First-principles data

1. ordered Hg0.25Cd0.75S (P-43m): r²SCAN+rVV10 formation energy -0.64 eV/atom
2. SrCu2As2 (I4/mmm): r²SCAN+rVV10 formation energy -0.61 eV/atom
3. Cs2PdAs2 (Cmcm): HSE06 formation energy -0.62 eV/atom
4. Ag2SnSe2S (Cmc2_1): HSE06+D3 formation energy -0.27 eV/atom
5. In2Ga3As3S3 (P31m): r2SCAN formation energy -0.56 eV/atom
6. Ba5Bi3O (Pnma): r²SCAN+rVV10 formation energy -1.54 eV/atom
7. Zn3Zr2O7 (Cmc2_1): HSE06 formation energy -2.45 eV/atom
8. rhombohedral Y2Fe17 (R-3m): r2SCAN formation energy 0.00 eV/atom
9. MgZn7Se8 (C2): r2SCAN formation energy -0.92 eV/atom
10. ScIn2Cl5 (C2/c): r²SCAN+rVV10 formation energy -1.76 eV/atom
11. Ba2La3NdCu2O10 (Amm2): r²SCAN+rVV10 formation energy -2.94 eV/atom
12. AcNi2Si2 (C2/c): r2SCAN formation energy -0.71 eV/atom